DFT results

Ca substituting for Ba in BaLaZn4 (P6/mmm) (11.1% Ca) was studied in DFT-LDA, where its density of states within about 0.4 eV of the Fermi energy equals 0.783 states/eV per atom. Germanium on the carbon site (site 1 of 2) in ZrTa4C3 (#194) (16.7% Ge substitution) was studied in rSCAN, where its density of states within about 0.4 eV of the Fermi energy equals 0.562 states/eV per atom. Ti2Rh (I4/mmm) was studied in vdW-DF-cx, where its density of states within about 0.4 eV of the Fermi energy equals 0.643 states/eV per atom. Within GGA-PBEsol, ordered Mo0.5W1.5CoNi4Cu (#139) is found to have a density of states within about 0.4 eV of the Fermi energy of 1.560 states/eV per atom, a spin polarisation near the Fermi level of 0.72 %, a maximum spin magnetic moment on a single atom of 0.029 μ_B and an alloy formation enthalpy from the P4/mmm parent compounds W2CoNi4Cu and Mo2CoNi4Cu of 2.767 meV/atom. Within HSE, Al2Mo4W (#160) is found to have a density of states within about 0.4 eV of the Fermi energy of 0.557 states/eV per atom and an alloy formation enthalpy from the R-3m parent compounds Al2W5 and Al2Mo5 of -19.71 meV/atom. Within GGA-PBEsol, Ag2PO4 (#70) is found to have a density of states within about 0.4 eV of the Fermi energy of 0.343 states/eV per atom. Within mBEEF, the neutral aluminum vacancy in Pt5Al (#123) (supercell size: 54 atoms) is found to have a density of states within about 0.4 eV of the Fermi energy of 1.000 states/eV per atom. Lead on the iridium site in LaIr2B2N (#139) (substitution level 1/10) was studied in r2SCAN+SOC, where its density of states within about 0.4 eV of the Fermi energy equals 0.301 states/eV per atom. Within HSE, NbMoRu6 (#123) is found to have a density of states within about 0.4 eV of the Fermi energy of 0.803 states/eV per atom. The neutral niobium vacancy (next to 4 Nb and 4 W) in ordered NbW0.5Mo0.5 (#216) (supercell size: 32 atoms) was studied in r²SCAN, where its density of states within about 0.4 eV of the Fermi energy equals 0.713 states/eV per atom. The neutral silicon vacancy (next to 3 Si) in Sn3Si4C3 (#8) (supercell size: 30 atoms) was studied in GGA-PBEsol, where its density of states within about 0.4 eV of the Fermi energy equals 0.247 states/eV per atom. Cadmium on the indium site in ScPtPdIn (#216) (substitution level 1/8) was studied in GGA-PBEsol, where its density of states within about 0.4 eV of the Fermi energy equals 0.490 states/eV per atom. Sc2Mo2Cr7Co (#4) (intermediate defect pair) was studied in TM, where its density of states within about 0.4 eV of the Fermi energy equals 1.033 states/eV per atom. Within SG4, a neutral Au-on-Mg antisite (site 1 of 2) in Mg3Au12In (P4/mmm) (32-atom cell) is found to have a density of states within about 0.4 eV of the Fermi energy of 0.321 states/eV per atom. The neutral silver vacancy (site 4 of 4) in Ag7Al (#2) (supercell size: 24 atoms) was studied in DFT-LDA, where its density of states within about 0.4 eV of the Fermi energy equals 0.286 states/eV per atom. Within DFT-LDA, Nb11AsTe4 (#8) is found to have a density of states within about 0.4 eV of the Fermi energy of 0.627 states/eV per atom. A neutral scandium-on-zinc antisite defect (site 1 of 3) in Sc4IrZn3 (#123) (supercell size: 32 atoms) was studied in r2SCAN+rVV10+SOC, where its density of states within about 0.4 eV of the Fermi energy equals 0.734 states/eV per atom. Within optB88-vdW, Ni3In7 (#229) is found to have a density of states within about 0.4 eV of the Fermi energy of 0.295 states/eV per atom. Within r²SCAN, Sr3Rh2Zn (R-3c) (remark: doubtful: the average over energy may be far from the value at the Fermi level itself, and can even change the other way) is found to have a density of states within about 0.4 eV of the Fermi energy of 0.435 states/eV per atom. Yttrium on the tungsten site in WAl5 (#182) (substitution level 1/8) was studied in optB88-vdW, where its density of states within about 0.4 eV of the Fermi energy equals 0.267 states/eV per atom. PbTe2 (#140) was studied in DFT-LDA, where its density of states within about 0.4 eV of the Fermi energy equals 0.205 states/eV per atom. Within r²SCAN, Ag substituting for Pd (site 2 of 3) in SrPd12 (Immm) (1 in 24) is found to have a density of states within about 0.4 eV of the Fermi energy of 1.210 states/eV per atom. Iodine on the sulfur site (2-fold site) in ordered In0.5Al0.5S (#12) (substitution level 1/16) was studied in HISS, where its density of states within about 0.4 eV of the Fermi energy equals 0.048 states/eV per atom. Niobium on the molybdenum site (site 2 of 4) in Mo9Pt2Ag (#10) (substitution level 1/18) was studied in EV93, where its density of states within about 0.4 eV of the Fermi energy equals 0.830 states/eV per atom.